Simulation summary

Formula, Space group, System, Method, Remark, Result
InGaZnO4, P2/m, "N on O's site next to a vacancy of O, with its cations ordered, on the O site with 2 Ga + 2 Zn neighbours at a mean 2.03 Å and the O site with 3 In + 1 Zn neighbours at a mean 2.12 Å, net spin 0 μB at charge +3 and 1 μB at charge +2", r²SCAN, one charge is never the lowest (negative U); the pair isn't bound at some charges; an unsure charge correction; one charge would lose its carrier to a band; this method missed its lab check, (2+/3+) level relative to the valence band maximum -0.47 eV; (2+/3+) level's depth below the conduction band minimum 2.26 eV
amorphous SiO2 with 4.1 OH per nm², -, "reaction O-H* + Ru(tmm)(CO)3 → O-Ru(CO)3(tmm·H)* (Ru(tmm)(CO)3 = tricarbonyl(trimethylenemethane)ruthenium) at a full inhibitor layer of 2,2,6,6-tetramethyl-3,5-heptanedione (enol) (bound by Hthd + OH* → C11H19O2* + H2O; 1.4 per nm²), 1.45 nm² cell, gas at 10 Pa", transition-state theory on optB88-vdW//r2SCAN+rVV10, "not checked against measurements; an unconfirmed saddle; one patch of a glass that a learned potential made; the product can fall back, so it assumes a further step that takes 1 s; the reference layer relaxed to a lower form; the slab has a lower form; with estimated vibrations", "log₁₀ of the net reaction rate per surface site (s⁻¹) at 150 °C, side reactions ignored -19.4; log₁₀ of the net reaction rate per surface site (s⁻¹) at 250 °C, side reactions ignored -18.4; log₁₀ of the net reaction rate per surface site (s⁻¹) at 350 °C, side reactions ignored -17.8"